Task: estimate the HSE06 result for KMg2Al2SbTe4 (C2).
Answer: theoretical minimum direct band gap 2.62 eV and theoretical band gap with SOC 2.42 eV

Q: What does r2SCAN give for Pb1 S4 Y2 (Cmcm)?
A: The G is 28 GPa and the Young's modulus E is 74 GPa.

Task: estimate the r2SCAN result for Cs1 Hf3 N4 (P63/mmc).
Answer: K0 154 GPa

Q: What does r2SCAN+rVV10 give for B7 Ir4 K1 N7 Na1 Pb1 Pt2 Te12 (P1)?
A: The V/N is 21.5 A^3/atom.